Computed values

formula; case; method; remark; ¹⁴N nuclear quadrupole coupling constant [MHz]
beta-silicon nitride; Fe_{i} center, charge -2, spin 1, about Cs symmetry, nucleus: N with 4 Si at 1.80 to 1.89 Å, 2.78 Å from the atom with the most spin; PBEsol on HSE06 geometries; the sign means little, as η is near 1; -1.17